gaseous Si(NMe2)3, name: tris(dimethylamido)silicon by ωB97M-V//ωB97X-D3(BJ) (remark: not checked against measurements) → vertical ionization energy 6.04 eV, first adiabatic ionization energy 4.78 eV, vertical EA 0.10 eV, adiabatic EA 1.13 eV, anion vertical electron detachment energy (VEDE) 1.87 eV
gaseous BCl2(OH), name: dichloro(hydroxy)borane by PBE0-D3(BJ)//ωB97X-D3(BJ) (remark: not checked against measurements) → vertical ionization energy 11.46 eV, first adiabatic ionization energy 11.03 eV